First-principles data

| Crystal | Symmetry | Case | Method | Result |
|---|---|---|---|---|
| CoPt$_2$NiSi$_4$ | Pm | +3% biaxial strain in the (001) plane | DFT-PBE | longest center-to-vertex distance in the Pt coordination polyhedron 2.904 angstrom; strain along the (001) plane normal -2.705 % |
| PtPdGe$_2$ | Pmc2$_1$ | +2% uniaxial strain along [001] | DFT-PBEsol | longest center-to-vertex distance in the Pt coordination polyhedron 3.019 angstrom; mean transverse strain ε$_{trans}$ -0.772 % |
| Pt$_3$Ge$_2$ | Cmcm | +2.4% uniaxial strain along [010] | DFT-PBEsol | longest center-to-vertex distance in the Pt coordination polyhedron 2.961 angstrom; mean transverse strain ε$_{trans}$ -0.912 % |
| Pt2GeSi | Pmc21 | -1.5% biaxial strain in the (001) plane | DFT-r2SCAN | longest center-to-vertex distance in the Pt coordination polyhedron 3.009 angstrom; strain along the (001) plane normal 1.670 % |
| MnFePtNi | Pmmm | +2.4% biaxial strain in the (010) plane | DFT-PBE | longest center-to-vertex distance in the Pt coordination polyhedron 2.702 angstrom; strain along the (010) plane normal -3.383 % |
| IrPt$_7$ | Cmmm | -1.5% biaxial strain in the (001) plane | DFT-PBEsol | longest center-to-vertex distance in the Pt coordination polyhedron 2.788 angstrom; strain along the (001) plane normal 1.931 % |
| ordered PtPdGe$_{0.5}$Si$_{1.5}$ | Pm | at 10 GPa | DFT-r2SCAN | longest center-to-vertex distance in the Pt coordination polyhedron 2.929 angstrom; volumetric strain -5.107 % |
| ordered PtGe$_{0.25}$Si$_{0.75}$ | Pm | -0.8% uniaxial strain along [010] | DFT-PBE | longest center-to-vertex distance in the Pt coordination polyhedron 3.049 angstrom; mean transverse strain ε$_{trans}$ 0.312 % |
| Pt4Pd | C2/m | -1% biaxial strain in the (001) plane | DFT-PBEsol | longest center-to-vertex distance in the Pt coordination polyhedron 2.790 angstrom; strain along the (001) plane normal 1.364 % |
| Ru$_2$Co$_4$NiPt | P2/m | +3% biaxial strain in the (010) plane | DFT-PBE | longest center-to-vertex distance in the Pt coordination polyhedron 2.747 angstrom; strain along the (010) plane normal -1.825 % |
| CoPtGeSi | P2$_1$ | +2.4% uniaxial strain along [100] | DFT-PBE | longest center-to-vertex distance in the Pt coordination polyhedron 2.955 angstrom; mean transverse strain ε$_{trans}$ -1.088 % |
| FePtNi$_2$ | Pmma | - | DFT-PBEsol | longest center-to-vertex distance in the Pt coordination polyhedron 2.618 angstrom |
| PtPdNi2Ge4 | Pm | -2% biaxial strain in the (001) plane | DFT-r2SCAN | longest center-to-vertex distance in the Pt coordination polyhedron 2.958 angstrom; strain along the (001) plane normal 2.219 % |
| ordered PtNiSi$_{0.5}$Ge$_{1.5}$ | Pm | -0.5% uniaxial strain along [001] | DFT-PBEsol | longest center-to-vertex distance in the Pt coordination polyhedron 2.898 angstrom; mean transverse strain ε$_{trans}$ 0.179 % |
| IrPtSi2 | Pmn21 | +0.5% uniaxial strain along [100] | DFT-r2SCAN | longest center-to-vertex distance in the Pt coordination polyhedron 3.009 angstrom; mean transverse strain ε$_{trans}$ -0.126 % |
| HfPtS$_4$ | P2/m | +1% uniaxial strain along [100] | PBE+D3(BJ) | longest center-to-vertex distance in the Pt coordination polyhedron 2.439 angstrom; mean transverse strain ε$_{trans}$ -0.114 % |
| TiPtSe$_4$ | P2/m | at 8 GPa | r²SCAN+D3(BJ) | longest center-to-vertex distance in the Pt coordination polyhedron 2.524 angstrom; volumetric strain -13.04 % |
| PtNiSi2 | Pmc21 | -0.8% biaxial strain in the (100) plane | DFT-PBE | longest center-to-vertex distance in the Pt coordination polyhedron 2.814 angstrom; strain along the (100) plane normal 0.912 % |
| Fe$_2$Pt$_3$Ni$_3$ | C2/m | -1% biaxial strain in the (001) plane | DFT-PBE | longest center-to-vertex distance in the Pt coordination polyhedron 2.746 angstrom; strain along the (001) plane normal 0.821 % |
| Pt$_4$Zn$_3$Ga$_3$ | P2/m | +2.4% biaxial strain in the (001) plane | DFT-PBE | longest center-to-vertex distance in the Pt coordination polyhedron 3.092 angstrom; strain along the (001) plane normal -2.758 % |
| ZrPtSe$_4$ | P2/c | +0.5% biaxial strain in the (100) plane | PBE+D3(BJ) | longest center-to-vertex distance in the Pt coordination polyhedron 2.614 angstrom; strain along the (100) plane normal -0.472 % |
| Pt$_3$Ta$_2$Se$_8$ | Pbam | -3% biaxial strain in the (001) plane | DFT-PBEsol | longest center-to-vertex distance in the Pt coordination polyhedron 2.877 angstrom; strain along the (001) plane normal 0.906 % |
| Co$_2$PtPd | Cmmm | +1% uniaxial strain along [001] | DFT-PBE | longest center-to-vertex distance in the Pt coordination polyhedron 2.707 angstrom; mean transverse strain ε$_{trans}$ -0.271 % |
| MoPt$_2$ | Immm | +2.4% biaxial strain in the (001) plane | DFT-PBE | longest center-to-vertex distance in the Pt coordination polyhedron 2.855 angstrom; strain along the (001) plane normal -1.449 % |